a-SiO2 surface, OH coverage 4.1 nm⁻², etch step (*O)SiF3 + H2O(g) → *OH + SiF3(OH)(g) (H2O breaking the last Si-O back bond; once the site has reacted with 2 HF), one Si at the site coordinated before the step to F at 1.57, 1.57 and 1.57 Å and O at 1.59 Å, 1.45 nm² simulation cell
functional: ωB97M-V//r2SCAN+rVV10 with a CCSD(T) cluster correction
remark: r2SCAN+rVV10 missed its lab check on barriers; one patch of a glass that a learned potential made; one site of one small amorphous model; the surface is metastable, as it has a lower form
Ea from the adsorbed state: 1.68 eV
transition state energy with respect to the separated reactants: 0.89 eV
barrier for the reverse step, starting from the adsorbed products: 1.18 eV

hydroxylated rutile SnO2(110), with 4.7 terminal OH and 4.7 bridging OH per nm², reaction O-H* + O-InMe2* → (O)2InMe* + CH4 (later ligand exchange; following O-H* + InMe3 → O-InMe2* + CH4; the grafted In is bonded to one O and one OH of the surface), 1.29 nm² cell
functional: ωB97M-V//r2SCAN+rVV10
remark: r2SCAN+rVV10 missed its lab check on barriers; sensitive to the slab's thickness
activation energy: 1.37 eV
ΔE‡_rev (adsorbed products): 1.82 eV

otherwise H-covered Si(001)-(2×1) with SB steps (nonrebonded), reaction Br* + H* → HBr(g) (recombinative desorption) at two neighbouring atoms of a step's edge (Ge-Br and Ge-H), lateral cell area of 4.73 nm²
functional: rev-vdW-DF2//r2SCAN+rVV10
remark: r2SCAN+rVV10 missed its lab check on barriers; a spin crossing wasn't calculated; a state with two lone dangling bonds may have a lower, spin-polarized form; the saddle may be that of another motion
activation energy: 2.10 eV
ΔE‡_rev (adsorbed products): 0.02 eV

otherwise clean Si(001) surface in its 2×1 reconstruction under −3.0% in-plane strain, reaction H* + H* → H2(g) (recombinative desorption) at the two atoms of one dimer (Si-H and Si-H), lateral cell area of 2.22 nm²
functional: r2SCAN+rVV10
remark: this method missed its lab check on barriers
activation energy: 2.45 eV
ΔE‡_rev (adsorbed products): 0.50 eV

W (110), bare, reaction C6H6 → C6H5* + H* (by C-H scission), slab cell with a surface area of 1.13 nm²
functional: optB88-vdW//r2SCAN+rVV10
remark: r2SCAN+rVV10 missed its lab check on barriers
activation barrier relative to the adsorbed state: 0.87 eV
ETS relative to the separated reactants: -1.37 eV

β-Si3N4(0001) with 6.0 OH and 6.0 NH per nm², reaction N-H* + Hf(OiPr)4 → N-Hf(OiPr)3* + iPrOH (Hf(OiPr)4 = tetraisopropoxohafnium), 1.50 nm² cell
functional: rev-vdW-DF2//r2SCAN+rVV10
remark: r2SCAN+rVV10 missed its lab check on barriers; a lower path may exist; the slab has a lower form
activation barrier relative to the adsorbed state: 1.16 eV
ETS relative to the separated reactants: -0.25 eV

hydroxylated anatase TiO2(001), with 4.7 terminal OH per nm², reaction (O)2TiCl2* + H2O → (O)2TiCl(OH)* + HCl (co-reactant's ligand exchange; following O-H* + TiCl4 → O-TiCl3* + HCl and then O-H* + O-TiCl3* → (O)2TiCl2* + HCl; the grafted Ti is bonded to two O of the surface), 1.28 nm² cell
functional: r2SCAN+rVV10
remark: this method missed its lab check on barriers
Ea from the adsorbed state: 0.63 eV
ETS relative to separated reactants: -0.14 eV
ΔE‡_rev (adsorbed products): 0.06 eV
energetic span of the reaction path, desorption included (largest rise from any state to a later one): 0.96 eV

amorphous Al2O3 surface bearing 7.2 OH groups per nm², reaction PhCOOH → C7H5O2* + H* (by O-H scission; PhCOOH = benzoic acid), slab cell with a surface area of 1.11 nm²
functional: ωB97M-V//r2SCAN+rVV10
remark: r2SCAN+rVV10 missed its lab check on barriers; includes a surface proton's move; one patch of a glass that a learned potential made; other bonds change too; the slab has a lower form
activation barrier relative to the adsorbed state: 0.32 eV

amorphous HfO2 surface bearing 6.7 OH groups per nm², reaction C2H2N3* + H* → triazole at a full inhibitor layer of 1,2,4-triazole (bound by triazole + OH* → C2H2N3* + H2O; 4.2 per nm²), slab cell with a surface area of 1.19 nm²
functional: optB88-vdW//r2SCAN+rVV10
remark: r2SCAN+rVV10 missed its lab check on layers' densities and losses; one patch of a glass that a learned potential made; other bonds change too
activation barrier: 1.11 eV
energy of reaction to the adsorbed products: 0.18 eV
reaction energy including product desorption: 1.80 eV
ΔE_des (gaseous product): 1.63 eV

clean Ge(001)-(2×1) apart from the reaction site, reaction Br* + H* → HBr(g) (recombinative desorption) at neighbouring atoms of two dimers in one row (Ge-Br and Ge-H), lateral cell area of 2.56 nm²
functional: rev-vdW-DF2//r2SCAN+rVV10
remark: r2SCAN+rVV10 missed its lab check on barriers; no saddle was found
activation energy: 1.64 eV

bare (100) face of TiN, reaction Mo(PhEt)2 → Mo(PhEt)* + PhEt* (Mo(PhEt)2 = bis(ethylbenzene)molybdenum) at a full inhibitor layer of aniline (bound by aniline → C6H6N* + ½ H2; 4.5 per nm²), slab cell with a surface area of 1.78 nm²
functional: optB88-vdW//r2SCAN+rVV10
remark: not checked against measurements; a surface atom is drawn up, over an unknown barrier; from a constrained structure, not a true saddle; its electronic state is in doubt
activation barrier relative to the adsorbed state: 5.58 eV